First-principles data

Formula & Symmetry & System & Functional & Volume [Å³/atom] \\
\hline
tetragonal Ag1 B1 Cd1 Hg1 Se4 & I-4 & under uniaxial strain of +3% in the [100] direction & PET-OMAD-S (machine-learned potential) & 23.4 \\
orthorhombic Nb1 Pd2 & Immm & P = 12 GPa & SevenNet-l3i5 (machine-learned potential) & 15.2 \\